Calculations on a C atom (in C2H6N; bonded to 3 H and N; C-N 1.46 Å) of the adsorbed product of the step Hf(NMe2)4 → Hf(NMe2)3* + NMe2* on Ru(0001) with one hcp-bound O atom per four top-layer Ru atoms (2×2 periodicity) (coverage 0.99 per nm²) with r2SCAN ΔSCF on r2SCAN+rVV10 geometries (remark: not checked against measurements; the product may have lower forms) yield a core-level C 1s binding-energy shift (relative to C bonded to 3 H and N in gaseous Hf(NMe2)4, a mean over 8 such atoms, after adding the adsorbate-free surface's work function) of -0.38 eV, an initial-state part of the C 1s shift (relative to C bonded to 3 H and N in gaseous Hf(NMe2)4, a mean over 8 such atoms, after adding the adsorbate-free surface's work function) of 2.27 eV and a final-state (screening) part of the C 1s shift (relative to C bonded to 3 H and N in gaseous Hf(NMe2)4, a mean over 8 such atoms, after adding the adsorbate-free surface's work function) of -2.65 eV.

Calculations on the breaking of the silicon–silicon bond in Si(OH)₃-Si(GeH₃)₃ (a molecular model of SiGe) by the HF₂⁻ ion in water (3 further explicit waters, etchant at 1 mol/L, associative path) with ωB97M-V/C-PCM//B3LYP-D4 (remark: this method missed its lab check) yield a Gibbs energy barrier at 25 °C (largest rise from the reactants or any minimum reached first) of 51.7 kJ/mol and a log10 of the Eyring rate per bond in s⁻¹ (25 °C, 1 mol/L of etchant) of 3.7.

With r²SCAN, we obtain for an O atom (bonded to 2 In and 2 Zn; 3.80 Å from the defect) at an O vacancy (charge +2; the missing O was bonded to 2 In and 2 Zn; nearest metals Zn at 2.1 Å, In at 2.3 Å, In at 2.3 Å, Zn at 2.4 Å and Zn at 3.5 Å) in amorphous In-Ga-Zn-O (In:Ga:Zn = 2:1:3) (remark: such values missed their lab check; a learned potential made the glass) a quadrupole coupling C_Q of ¹⁷O of -3.89 MHz and a field-gradient asymmetry η of 0.04.

With r2SCAN+rVV10//rev-vdW-DF2, we obtain for the decomposition of surface-bound Ir(CH₂CHCH₂)(CO)₃ to surface-bound Ir(CH₂CCH₂)(CO)₃ and H on Ir(211) already carrying 5.5 H adatoms per nm² (1.82 nm² cell) (remark: the same calculation in rev-vdW-DF2 missed its lab check on clean surfaces' barriers) an energy of the transition state relative to the gas-phase reactant of -3.57 eV and an energy of the transition state less that on the clean surface, both relative to the gas of 1.13 eV.

With r2SCAN molecular dynamics, we obtain for the recoil ejection of SiH3 from the surface of initially bare Si(111), with adatoms and rest atoms (2×2), then modified (added H: 15.6 per nm²) (kick along the outward normal to the group SiH3 as a whole, which has 1 Si-Si bond to the surface and whose Si lies 0.73 Å below the highest atom, 1.54 nm² cell at 0 K, one trajectory after a recoil of 3.928 eV) a kinetic energy of the SiH3 along the normal (at 12.38 fs) of 3.09 eV, a kinetic energy of the SiH3 along the normal (at 22.9 fs) of 2.21 eV, a kinetic energy of the SiH3 along the normal (at 38.3 fs) of 1.28 eV, a kinetic energy of the SiH3 along the normal (at 60.3 fs) of 0.57 eV and a kinetic energy of the SiH3 along the normal (at 93.3 fs) of 0.23 eV.

Calculations on bilayer InTe (GaSe type), antiparallel, AbbA CbbC (sites lettered from the bottom, anions in capitals) with LDA (remark: not checked against measurements) yield a calculated band gap of 0.94 eV.

Calculations on a complex of the Li interstitial and Li replacing Ga in gallium nitride GaN (in its lowest form at each charge) with HSEsol (remark: not checked against measurements) yield a transition level above valence band (0/-1) of 0.53 eV, a pressure coefficient of the transition level's height above the valence band (0/-1) of -11 meV/GPa and a pressure coefficient of the transition level's depth below the conduction band (0/-1) of 48 meV/GPa.

Calculations on gaseous Ru((CH3)3CNH)Cl3 with PW6B95-D3(BJ)//ωB97X-D3(BJ) yield an energy of the triplet relative to the singlet of 29.5 kJ/mol.

Calculations on the reaction N-Zr(NEtMe)3* + NH3 + NH3 → N-Zr(NH2)(NEtMe)2* + HNEtMe + NH3 (co-reactant's ligand exchange; following N-H* + Zr(NEtMe)4 → N-Zr(NEtMe)3* + HNEtMe; the grafted Zr is bonded to one NH and one NH2 of the surface) on β-Si₃N₄(0001) terminated with 6.0 NH₂ and 6.0 NH groups per nm² (1.50 nm² cell) with r2SCAN+rVV10 (remark: includes a rearrangement of the surface) yield a zero-point correction to the co-adsorption energy of both molecules before reaction of 0.18 eV.

With PBEsol on r2SCAN geometries, we obtain for Ge_Ta substitutional defect in amorphous Ir₄₅Ta₅₅ (mean over sites) (remark: not checked against measurements; a learned potential made the glass; only 2 sites gave a value; sites were chosen for an easy hop of the host's atom) a binding energy to a neighbouring Ta vacancy (positive if they attract) of -0.32 eV.

With r2SCAN+rVV10//rev-vdW-DF2, we obtain for SiH₃N(C(CH₃)(NCH(CH₃)₂))(CH(CH₃)₂)* → iPr-amd* + SiH₃* on Ni/Si-terminated NiSi(010) (axes b < a < c) (iPr-amd: N,N'-diisopropylacetamidinate) (remark: the same calculation in rev-vdW-DF2 missed its lab check; the surface itself rearranges; the barrier may be too low, as DFT didn't follow the whole path) an energy of the transition state relative to the gas-phase reactant of -1.65 eV.

With HSE06, we obtain for hydrogen interstitial near the heterointerface of an amorphous Al₂O₃ film on amorphous SiO₂ (4.7 Å into the amorphous SiO2 from interface 1, bonded to 1 O at charge +1, bonded to 1 Si at charge -1) (remark: one site in one model; includes a wider rearrangement of the stack; not converged with the cell's size; this method missed its lab check; includes rebonding) a mass-weighted displacement ΔQ between the charge states (+1/-1) of 14.8 amu^½ Å.

With TASK on r2SCAN geometries, we obtain for the P6₃mc phase of InN with 2.78% of its indium atoms replaced by germanium (8.9×10²⁰ cm⁻³) (periodic array of neutral dopants, at the undoped r2SCAN lattice, no spin-orbit coupling) (remark: not checked against measurements) a Fermi level above the conduction band edge (undoped host with as many electrons in jellium) of 1.546 eV.

With rev-vdW-DF2, we obtain for the reaction MoF6* → MoF5* + F* on Si-terminated Mo3Si(110) precovered with 14.8 F per nm² (1.35 nm² cell) (remark: this method missed its lab check on clean surfaces' barriers; the layer has a lower arrangement that the search missed; the saddle has no imaginary mode on a rigid slab; the surface itself rearranges; the layer rearranges into a higher form than its reference, and a lower one may exist; may include a further rebuilding of the surface; it binds differently on the clean surface) an energy of the transition state less that on the clean surface, both relative to the gas of 1.39 eV.

With r2SCAN+rVV10, we obtain for the Ni_2 cluster on the clean wurtzite ZnO(101̄0) surface (lowest form found, unreacted with the surface) (remark: this method missed its lab check) an energy per atom relative to the bulk metal of 1.77 eV and a binding energy per atom against free atoms (positive if bound) of 3.08 eV.

Calculations on Ge replacing Al at the coherent twin interface with (111) twin plane in intermetallic Al₃Sc [#221] (a mirror twin, relative to its site in the bulk) with RPBE on rescaled r2SCAN geometries (VASP) (remark: not checked against measurements) yield a site energy (0.0 Å from the fault's middle, beside 8 Al and 4 Sc) of -0.091 eV and a site energy (2.3 Å from the fault's middle, beside 8 Al and 4 Sc) of 0.030 eV.

Calculations on the S interstitial in nickel silicide Ni₂Si [#62] (under 1 bar of S2, if no compound forms) with r²SCAN (remark: not checked against measurements; the small cell strains the interstitial, raising its energy) yield a log10 of the solubility in S atoms per host atom (100 °C) of -57.8, a log10 of the solubility in S atoms per host atom (400 °C) of -34.4 and a log10 of the solubility in S atoms per host atom (800 °C) of -23.4.

With r2SCAN ΔSCF, we obtain for an O atom (neighbours Ga at 1.90 Å (which has 4 O), In at 2.11 Å (5 O), In at 2.21 Å (6 O), Zn at 2.25 Å (5 O); 3.72 Å from the defect) at an O vacancy (charge 0; the missing O was bonded to 2 In, 1 Ga and 1 Zn; nearest metals Ga at 2.2 Å, Zn at 2.2 Å, In at 2.3 Å, In at 2.6 Å and In at 3.0 Å) in amorphous In-Ga-Zn-O (In:Ga:Zn = 2:1:1) (remark: not checked against measurements; a learned potential made the glass; includes a lasting rearrangement of the glass) a core-level O 1s binding-energy shift (relative to its element's mean in the defect-free film) of 0.66 eV.

With r²SCAN, we obtain for the bound O–vacancy pair, with the vacancy on the Nb site, in niobium boride NbB₂ [#191] (O next to 2 B) (remark: the real crystal is probably full of vacancies, unlike this ideal one; rough, from a coarse k-mesh) a relaxation volume of 2.5 Å³.

With ωB97X-D3(BJ), we obtain for the transition state of the gas-phase protolysis Pt(CH3)3Cp + HI → Pt(CH3)3I + CpH (singlet path) a magnitude of the imaginary frequency of 394 cm-1 and a total Hirshfeld charge on the first reactant's atoms of 0.45 e.

With harmonic transition-state theory on RPBE//rev-vdW-DF2, we obtain for the dissociation of adsorbed SiH₂I₂ into adsorbed SiH₂I and I on the Cl-covered, Si-terminated CoSi₂(111) surface (9.0 Cl nm⁻²) (1.12 nm² cell) (remark: the surface itself rearranges; the layer rearranges into a higher form than its reference, and a lower one may exist; may include a further rebuilding of the surface; only an estimate, as no saddle converged) a log10 of the backward rate constant in s⁻¹ (300 °C, per site at unit coverages) of 13.1.

With rev-vdW-DF2, we obtain for the decomposition of adsorbed SiH₄ to adsorbed SiH₃ and adsorbed H on silicon-terminated TaSi₂(101̄2) with 11.8 preadsorbed silicon atoms per square nanometer (1.53 nm² cell) (remark: this method missed its lab check on clean surfaces' barriers) an activation barrier from the adsorbed reactant of 0.55 eV, a reverse activation barrier from the separately adsorbed products of 1.64 eV and an energy of the transition state relative to the gas-phase reactant of 0.23 eV.

Calculations on Mn diffusing by the vacancy mechanism in intermetallic NbAl₃ [#139] (on Al's site, paired with a vacancy of Al) with RPBE on r2SCAN geometries (remark: not checked against measurements) yield a solute-vacancy binding energy (positive if they attract) of -0.08 eV.

Calculations on gaseous SiH3(CH2tBu) (name: (neopentyl)silane) with G0W0@ωB97X-D3(BJ)//ωB97X-D3(BJ) yield a binding energy of occupied level 1 (counted from the highest, with levels of like energy grouped) of 10.8 eV, a binding energy of occupied level 2 (counted from the highest, with levels of like energy grouped) of 11.6 eV, a binding energy of occupied level 3 (counted from the highest, with levels of like energy grouped) of 12.2 eV, a binding energy of occupied level 4 (counted from the highest, with levels of like energy grouped) of 12.4 eV, a binding energy of occupied level 5 (counted from the highest, with levels of like energy grouped) of 12.5 eV and a binding energy of occupied level 6 (counted from the highest, with levels of like energy grouped) of 13.2 eV.

Calculations on the aqueous cleavage of the Mo-O bond of MoO2(OH)-OMoO2OH (a cluster model of MoO3) by OH⁻ (4 further explicit waters, etchant at 1 mol/L, hydrolysis) with ωB97M-V/SMD//B3LYP-D4 (remark: this method missed its lab check; the change with temperature is unreliable; the metal has fewer neighbors than in many solids, so may react far more easily than its film; the metal may hold too few waters; ωB97M-V's barriers on metals are below measured ones; forms with a further bridge, which can be much lower, were left out) yield a Gibbs energy barrier at 80 °C (largest rise from the reactants or any minimum reached first) of 37.8 kJ/mol and a log10 of the Eyring rate per bond in s⁻¹ (80 °C, 1 mol/L of etchant) of 7.3.

Calculations on a surface F atom (bonded to Al, and to Zr of the adsorbate; 0.1 Å below the adsorbate-free surface's top heavy atom; one of 2 alike) beside intact adsorbed ZrCl4 on (0001) surface of AlN with three fluorine atoms for every four outermost aluminum atoms (coverage 1.00 per nm²) with HSE06 ΔSCF on r2SCAN+rVV10 geometries (remark: its lab check passed, but had no case like this; the slab has an unscreened polarization field; the slab's own field lowers the top's lines by roughly 0.55 eV against the substrate's; a bond of the surface opens) yield a core-level F 1s binding energy (from the vacuum level of the adsorbate-free surface, calibrated to one measured line) of 692.37 eV.

Calculations on the reaction Zn-O + CH3OH → Zn-OCH3 + H-O of one molecule with one Zn-O bond in glassy Zn₂SiO₄ (at one 1.97 Å bond picked as typical, with the attacked Zn bonded to 4 O, and the leaving O to 1 Si and 2 Zn at angles of 117° and 130° to the bond) with transition-state theory on r2SCAN+rVV10 (remark: not checked against measurements; a learned potential made the glass; other bonds change too; rough, as the saddle's unstable mode wasn't resolved; leaves out any barrier to the bond's final parting; no tunnelling or back reaction) yield a log10 of the prefactor in s⁻¹ (including the zero-point term, 25 °C) of 13.1, a log10 of the prefactor in s⁻¹ (including the zero-point term, 400 °C) of 12.8 and a log10 of the prefactor in s⁻¹ (including the zero-point term, 900 °C) of 12.7.

With HSE06 on r2SCAN geometries, we obtain for an extra Mo atom in amorphous Zr2Al2O7 (charge +3, mean over cells) (remark: not checked against measurements; a learned potential made the glass; a lower path may be missing) a barrier to migrate 10 Å from its lowest site of 4.84 eV.

Calculations on Cr on In's site in InAl3P4 [P-43m] (an ordered alloy) with HSE06 (remark: less sure for a partly filled d or f shell; a charge may not be stable; the host's gap may be too narrow; this method missed its lab check) yield a transition level above valence band (-1/-2) of 2.29 eV and a transition level below conduction band (-1/-2) of 0.11 eV.

Calculations on Be impurity in titanium nitride TiN [#225] (rich limits set by the pure elements or spontaneous vacancies, ignoring other compounds) with RPBE on r2SCAN geometries (remark: not checked against measurements) yield an equilibrium activation energy of diffusion as an interstitial, from its most stable site (Ti-rich) of 4.11 eV and an equilibrium activation energy of diffusion as an interstitial, from its most stable site (N-rich) of 5.87 eV.

With harmonic transition-state theory on optB88-vdW//rev-vdW-DF2, we obtain for the reaction Ru(C6H6)(chd)* → Ru(cyclo[CCHCHCHCHCH])(chd)* + H* on Al-terminated RuAl(100) precovered with 1.9 CH3CH(CH2)CH3 per nm² (1.61 nm² cell, chd: 1,3-cyclohexadiene) (remark: the same calculation in rev-vdW-DF2 missed its lab check on clean surfaces' barriers; the barrier may be too low, as DFT didn't follow the whole path; may be too fast, as any rise to the separated fragments isn't counted) a log10 of the forward rate constant in s⁻¹ (200 °C) of 8.6, a log10 of the forward rate constant in s⁻¹ (300 °C) of 9.3 and a log10 of the forward rate constant in s⁻¹ (400 °C) of 9.9.

With LC-ωPBE-D3(BJ)/SMD//B3LYP-D4, we obtain for the aqueous cleavage of the Si-O bond of SiF3-OSi(OH)3 (a cluster model of SiO2) by acid hydrolysis with H3O⁺ (2 further explicit waters, etchant at 1 mol/L, an alternative to the lowest path found, associative path) (remark: this method missed its lab check; probably too high, as the hydronium must stay beside the bond) a Gibbs energy barrier at 25 °C (largest rise from the reactants or any minimum reached first) of 80.8 kJ/mol.